DFT (r2SCAN) run on Mg2CuSn [P2_1/m] finished: real part ε1 of the complex permittivity for 633 nm light = -2.9, imaginary dielectric function ε2(633 nm) = 26
DFT (r2SCAN) run on Ru2ZnSi [Fm-3m] finished: interband part of Im ε(ω) at a photon energy of 0.5 eV = 56, interband part of Im ε(ω) at a photon energy of 0.75 eV = 29, interband part of Im ε(ω) at a photon energy of 1 eV = 15, interband part of Im ε(ω) at a photon energy of 1.25 eV = 6.4, interband part of Im ε(ω) at a photon energy of 1.5 eV = 3.4, interband part of Im ε(ω) at a photon energy of 2 eV = 3.6
DFT (r2SCAN) run on Ca6AuZn5 [Cmmm] finished: interband part of Im ε(ω) at a photon energy of 3 eV = 6.2, interband part of Im ε(ω) at a photon energy of 5 eV = 4.4
DFT (r2SCAN) run on Ag3MnCr8S16 [R3m] finished: B0 = 88 GPa
r2SCAN+rVV10 run on KPbAlCl6 [P312] finished: valence-band separation Ev1 − Ev2 = 0.50 eV
r2SCAN+rVV10 run on C26H24Cl2CoN4O8 [P-1] finished: mean N Bader volume = 15.0 Å^3, mean H Bader volume = 4.7 Å^3, mean Co Bader volume = 9.1 Å^3, mean C Bader volume = 9.8 Å^3, mean O Bader volume = 16.6 Å^3, mean Cl Bader volume = 32.8 Å^3
DFT (r2SCAN) run on CoRhSn4 [C2/c] finished: ΔEf = -0.07 eV atom⁻¹
r2SCAN+U run on Sr2FeO3Cl [P4/nmm] finished: spacing between the uppermost valence band and the next one of like spin = 0.00 eV
DFT (r2SCAN) run on ZrTi4N [C2/c] finished: atomic volume = 16.0 Å³/atom
r2SCAN+rVV10 run on FeC4PH12Br4 [F-43m] finished: elastic tensor component C11 = 16.2 GPa, elastic tensor component C12 = 5.0 GPa, elastic tensor component C44 = 4.7 GPa
DFT (r2SCAN) run on Sc2Pt2Al3Si [Cm] finished: Si 3p orbital occupancy per atom = 3.0, DOS-weighted average of E − EF over occupied Si 3p states = -4.10 eV
DFT (r2SCAN) run on RbPdAlF6 [Pnma] finished: B0 = 41 GPa